ωB97M-V/SMD//B3LYP-D4 gives the aqueous cleavage of the Si-C bond of Si(OH)3-CH2SiH3 (a cluster model of SiC or SiCO) by water (helped by ethylenediamine) (3 added explicit waters, c(etchant) = 1 mol/L, along the associative path) (remark: this method missed its lab check) an electronic energy change on forming the reactant complex from the isolated reactants of -56.4 kJ mol⁻¹, a ΔE_elec of TS1 (Si–O formation, H transfer) vs. separated reactants of -2.4 kJ mol⁻¹, an electronic energy of the intermediate adduct with respect to the isolated reactants of -29.2 kJ mol⁻¹, an electronic energy of TS2 (Si-C bond cleavage and H transfer) relative to the separated reactants of 51.5 kJ mol⁻¹ and an electronic energy of the product complex relative to the isolated reactants of -134.9 kJ mol⁻¹.